crystal & space group & case & method & result \\
\hline
CdZnSiO4 & I212121 & - & GGA-PBEsol & net magnetic moment μ 0.00 μB/atom \\
tetragonal CsCu$_2$S$_2$ & #139 & (101) face & GGA-PBE & surface formation energy 0.24 J m-2 \\
EuPtSi & P213 & - & r²SCAN & V/N 22.1 A^3/atom \\
cubic MgGaF$_3$ & #221 & - & r²SCAN & density ρ 3.95 g/cm^3; energy above the convex hull of competing phases 196 meV atom⁻¹; E$_{coh}$ 4.32 eV per atom \\